First-principles data

Formula, Space group, System, Functional, Remark, Result
thallium lead selenide Tl₂Pb₂Se₃, C2/m, "(110) facet, 4.1 Å thick layer", PET-MAD-S 1.6 (machine-learned potential), -, surface energy γ 0.25 J/m^2
Hf₂Ir intermetallic, I4/mmm, "(001) facet, 20.8 Å thick layer", DFT (LDA), doubtful: it includes the strain energy of another functional's geometry, surface energy γ 2.28 J/m^2
calcium indium nitride Ca₃InN₃, P6₃/m, "neutral Ca vacancy (VCa), periodic cell with 28 atoms", DSH, "doubtful: differences from other cells or methods may come from unequal k-meshes, smearings or other settings", maximum site-projected spin moment 0.626 μB
Ge1 S2 Se4 Sn2, -, "Bi at the Sn position (BiSn) in a sheet, 25% Bi-doped", DFT-PBEsol, doubtful, net spin magnetic moment per cell 0.280 μB; maximum site-projected spin moment 0.042 μB
Ag₂Cu₃ intermetallic, P4/nmm, "(110) facet, 8.1 Å thick layer", DFT (r2SCAN), -, surface energy γ 1.29 J/m^2
InGa3AlAs3Sb2, Cm, -, DFT (r2SCAN), -, average nearest-neighbor distance around Ga (CN = 4) 2.561 angstrom; average nearest-neighbor distance around In (CN = 4) 2.694 angstrom
Sb6 Se2 Te7, Cm, "two-dimensional (2D) nanosheet, 1 layer thick", DFT (LDA), doubtful, VBM depth below vacuum 4.97 eV
SrGeSe3, C2/m, "(001) surface, 14.1 Å film", PET-MAD-S 1.6 (machine-learned potential), -, surface energy γ 0.20 J/m^2
F5 O1 Ti1 Tl3, P1, "Nb at the Ti position (NbTi), 1/4 substitution", DFT-PBEsol, -, theoretical maximum bandgap in the neighbourhood of the Fermi energy 3.210 eV; theoretical gap between the highest occupied and lowest unoccupied levels 0.000 eV
ZrIr2In, I4/mmm, -, DFT-PBEsol, -, N(E) within ~0.4 eV of E_F 0.263 states/eV per atom
Hf1 Pt2 S2 Se4, C2/m, "two-dimensional (2D) nanosheet, number of layers: 2", r²SCAN+D3(BJ), -, conduction-band effective mass 0.78 m0
V3Mo3B4, C2, "Cr substituting for V (6-fold site), 1 in 9", r²SCAN+rVV10, -, substitution energy E_sub 1.23 eV
MgZn2O3, P-3m1, "(11-20) surface, 9.0 Å film", OFR2, -, electron affinity 4.14 eV
Hf₅Ir₃ intermetallic, P6₃/mcm, "Zr at the Hf position (ZrHf) (8-fold site), 1/20 substitution", DFT-PBEsol, -, N(E) within ~0.4 eV of E_F 0.842 states/eV per atom
ε-ditungsten carbide, -, "(112̄0) facet, 10.4 Å thick layer", DFT-PBEsol, -, N(E) within ~0.2 eV of E_F 0.620 states/eV per atom
As2 Ba1 O8 Ti1, C2/m, "neutral O vacancy (VO) (site 2 of 3), periodic cell with 36 atoms", DSH, -, theoretical maximum bandgap in the neighbourhood of the Fermi energy 5.631 eV; theoretical gap between the highest occupied and lowest unoccupied levels 5.631 eV
yttrium manganese carbide YMnC₂, P6₃/mmc, "(112̄0) facet, 6.7 Å thick layer", DFT-PBEsol, doubtful: the result may have an error that comes from the set-up or the analysis, maximum site-projected spin moment 2.085 μB
potassium nickel chloride K₂NiCl₅, I4mm, -, DFT (r2SCAN), -, formation energy per atom -1.52 eV/atom
C2 Si1 Ti1, P4̄m2, "N at the C position (NC), 1/16 substitution", DFT (LDA), doubtful, net spin magnetic moment per cell 0.000 μB; maximum site-projected spin moment 0.000 μB
AmOBr, P4/nmm, -, DFT (r2SCAN), -, maximum site-projected spin moment 5.426 μB
C1 N7 Zr8, P4/mmm, "neutral O interstitial defect (Oᵢ), periodic cell with 32 atoms", DFT (r2SCAN), -, N(E) within ~0.4 eV of E_F 0.261 states/eV per atom
CaPtAl intermetallic, Pnma, "(100) facet, 7.1 Å thick layer", hybrid DFT (HSE06), doubtful: it includes the strain energy of another functional's geometry, surface energy γ 1.24 J/m^2
PtCu3, P63/mmc, "Ga substituting for Pt, 16.7% Ga", r²SCAN+SOC, -, N(E) within ~0.4 eV of E_F 0.315 states/eV per atom
Mg4Rh2PtAu, R-3m, "(10-10) surface, 3.8 Å film", DFT-PBEsol, doubtful, N(E) within ~0.2 eV of E_F 0.500 states/eV per atom